Calculated properties

Calculations on W2NbS5Te (space group P3m1) with GFN1-xTB (tight binding) yield a frequency of the lowest Γ-point optical mode (negative values denote imaginary frequencies) of 19.67 cm^-1.

With PET-OMat-S (machine-learned potential), we obtain for trigonal ordered In0.25Al0.75As0.875P0.125 (space group P3m1) a frequency of the lowest Γ-point optical mode (negative values denote imaginary frequencies) of 30.11 cm^-1.